Si substituting for Mo at the coincidence interface of tetragonal MoSi2(110) with bcc Ta(110), interfacial area of 1.06 nm² per antisite, 3:7 surface-cell matching, rotated 24.7°, strains of 1.4% and -3.1% applied to Ta; r²SCAN (remark: not checked against measurements; an idealized interface, with no sites tried inside the Ta; the conductor would break within itself first); free-surface segregation energy from a substitutional site in bulk MoSi2 (negative if bound) (antisite atom on the Ta fracture surface): -5.31 eV
silicon on Mo sites in the tetragonal MoSi2(110) / Ta-terminated WC-type TaN(0001) coincidence interface, 4:9 surface-cell coincidence at 0.1° rotation, TaN strained by 2.8% and 2.5%, one antisite atom per 0.71 nm²; r²SCAN (remark: not checked against measurements; an idealized interface, with no sites tried inside the TaN; the host has moments that may be an artifact; the conductor would break within itself first); free-surface segregation energy from a substitutional site in bulk MoSi2 (negative if bound) (antisite atom on the TaN fracture surface): -5.32 eV
Mo substituting for Si at the coincidence interface of tetragonal MoSi2(110) with Ru(0001), interfacial area of 1.24 nm² per antisite, 7:19 surface-cell matching, rotated 4.2°, strains of 1.6% and 1.3% applied to Ru; r²SCAN (remark: not checked against measurements; an idealized interface, with no sites tried inside the Ru; the conductor would break within itself first); free-surface segregation energy of an antisite atom from a substitutional site in bulk MoSi2 to the MoSi2 fracture surface (negative if bound): -2.98 eV
Cl substituting for Si at the coincidence interface of tetragonal MoSi2(110) with Ti-terminated TiN(111), one solute atom per 0.71 nm², matched at 4:9 surface cells, rotated by 0.1°, TiN strained by 0.9% and 0.6%; r²SCAN (remark: not checked against measurements; an idealized interface, with no sites tried inside the TiN; the conductor would break within itself first); energy to move a solute from a substitutional site in bulk MoSi2 to the MoSi2 fracture surface (negative if bound): -5.04 eV
Cl substituting for Si at the coincidence interface of tetragonal MoSi2(110) with Si-terminated 3C-SiC(111), areal solute density 1/0.71 nm⁻², commensurate 4:9 surface cells, θ = 0.1°, ε(SiC) = -2%, -2.3%; r²SCAN (remark: not checked against measurements; an idealized interface, with no sites tried inside the SiC); energy to move a solute from a substitutional site in bulk MoSi2 to the MoSi2 fracture surface (negative if bound): -4.95 eV
S substituting for Mo at the coincidence interface of tetragonal MoSi2(110) with Ti(0001), areal solute density 1/0.71 nm⁻², commensurate 4:9 surface cells, θ = 0.1°, ε(Ti) = 2.8%, 2.5%; r²SCAN (remark: not checked against measurements; an idealized interface, with no sites tried inside the Ti; the conductor would break within itself first); energy to move a solute from a substitutional site in bulk MoSi2 to the MoSi2 fracture surface (negative if bound): -5.84 eV